Simulation summary

Calculations on PdSb2 (palladium antimonide) (Pa-3, cubic) with DFT (LDA) yield a lowest zone-centre optic mode frequency (negative when imaginary) of 64.25 1/cm.

Calculations on TaC (tantalum carbide) (P-6m2, hexagonal) (in the MoC lattice) with BLYP yield a lowest zone-centre optic mode frequency (negative when imaginary) of 538.6 1/cm.

Calculations on the Zr-Ni compound ZrNi3 (Pm-3m, cubic) with DFT-PBEsol yield a lowest zone-centre optic mode frequency (negative when imaginary) of 158.4 1/cm.

With DFT-PBEsol, we obtain for a 2D sheet of Al2SeS a lowest zone-centre optic mode frequency (negative when imaginary) of 69.29 1/cm.

With PET-OMat-S (machine-learned potential), we obtain for CrMo5N6 (chromium molybdenum nitride) (P-3m1, trigonal) a lowest zone-centre optic mode frequency (negative when imaginary) of 93.92 1/cm.

With BLYP, we obtain for ZnSnSe2 (zinc tin selenide) (Pm, monoclinic) a lowest zone-centre optic mode frequency (negative when imaginary) of 58.81 1/cm.

With PET-MAD-S 1.6+D3(BJ) (machine-learned potential), we obtain for ferroelectric LiTaO3 (R3c) (+1.5% uniaxial strain along [11-20]) a lowest zone-centre optic mode frequency (negative when imaginary) of 142.7 1/cm.

Calculations on a 2D sheet of BiInBr6 (bismuth indium bromide) (in-plane strain: +1.2%, biaxial) with DFT-PBEsol yield a lowest zone-centre optic mode frequency (negative when imaginary) of 27.82 1/cm.